Computed values

According to PBEsol on HSE06 geometries, a fluorine dopant on a carbon site (F_C) in 4H-SiC (4H polytype, charge 0, spin 1/2, on the quasi-cubic site of C, about Cs symmetry, nucleus: Si with 4 C at 1.89 to 1.90 Å, 2.65 Å from the atom with the most spin, mean of 2 alike) (remark: the isotropic part lacks core polarization) has a ²⁹Si Fermi contact term of -14.1 MHz and an anisotropic part b of the silicon-29 hyperfine interaction (where A∥ = a + 2b) of -1.82 MHz.
According to HSE, the aluminum-gallium pair (Al_Si–Ga_Si) in Si (charge -1, spin 1/2, about C3v symmetry, nucleus: Si with 3 Si at 2.34 to 2.35 Å and 1 Al at 2.41 Å, 4.04 Å from the atom with the most spin, mean of 3 alike) (remark: the isotropic part lacks core polarization) has a ²⁹Si Fermi contact term of -9.67 MHz and an anisotropic part b of the silicon-29 hyperfine interaction (where A∥ = a + 2b) of -2.70 MHz.
At the HSE level, Mg on Si's site next to a vacancy of N in beta-Si3N4 in P63/m (charge -2, spin 1/2, on the N site with 3 Si at a mean 1.73 Å, about Cs symmetry, nucleus: Si with 3 N at 1.77 to 1.78 Å, 2.95 Å from the atom with the most spin) (remark: the isotropic part lacks core polarization) shows a ²⁹Si Fermi contact term of -712 MHz and an anisotropic part b of the silicon-29 hyperfine interaction (where A∥ = a + 2b) of -33.6 MHz.
According to r²SCAN on HSE06 geometries, a gold interstitial (Au_i) in α-quartz SiO2 in P3221, #154 (charge +2, spin 1/2, about C2 symmetry, nucleus: Si with 4 O at 1.57 to 1.70 Å, 2.88 Å from the atom with the most spin, mean of 2 alike) (remark: the isotropic part lacks core polarization) has a ²⁹Si Fermi contact term of 6.31 MHz and an anisotropic part b of the silicon-29 hyperfine interaction (where A∥ = a + 2b) of 0.32 MHz.
At the HSE level, a vacancy of N in Si2N2O in Cmc21 (charge 0, spin 1/2, about C1 symmetry, nucleus: Si with 1 O at 1.62 Å and 2 N at 1.72 to 1.74 Å, with the most spin) (remark: a lower, rearranged state exists; the state is in doubt; the isotropic part lacks core polarization) shows a ²⁹Si Fermi contact term of -674 MHz and an anisotropic part b of the silicon-29 hyperfine interaction (where A∥ = a + 2b) of -44.5 MHz.